gaseous PH2Me⁺, doublet, cation of: methylphosphine by ωB97X-D3(BJ) → P–H interatomic distance (central atom to ligand) 1.402 Å, R_P–C 1.784 Å, carbon–phosphorus–hydrogen angle 114 °, H–P–H interatomic angle 110 °
one In atom on free-standing monolayer 1T-TiS2 with one S vacancy in the upper face by HSE06+rVV10 on r2SCAN+rVV10 geometries (remark: not checked against measurements; a trap on the path costs more to leave) → E_b(top→bottom) through the sheet, referenced to the landing site 2.63 eV, energy barrier for penetration through the sheet from below, measured from the landing site 2.90 eV
Ta [Im-3m], C–vacancy complex by PBEsol on rescaled r2SCAN geometries (remark: not checked against measurements) → log10 of the vacancy concentration per host atom required to trap 50% of the C at 100 °C -7.3, log10 of the vacancy concentration per host atom required to trap 50% of the C at 400 °C -4.5, log10 of the vacancy concentration per host atom required to trap 50% of the C at 800 °C -3.1
Al_Zn substitutional defect at the 180° DW on (10-10) in wz-ZnO, IDB* zigzag wall, q = +1, 101 Å² of wall per defect, wall kept planar as it moves by HSE06 on r2SCAN+rVV10 geometries (remark: not checked against measurements) → intrinsic domain-wall motion barrier (no defect) for the same wall area 1.474 eV